First-principles data

SbSe<sub>2</sub> (space group C2/m), F incorporated on the Se sublattice, site 4i at 0.35 0 0.4 by hybrid DFT (HSE06) (remark: further charges may be stable) → (+/−) defect level above the top of the valence band 1.18 eV, (+/−) defect level below the bottom of the conduction band 0.04 eV
Rb<sub>2</sub>GeS<sub>3</sub> (space group C2/m), Al incorporated on the Ge sublattice by hybrid DFT (HSE06) (remark: further charges may be stable) → (+/−) defect level above the top of the valence band 1.00 eV, (+/−) defect level below the bottom of the conduction band 2.39 eV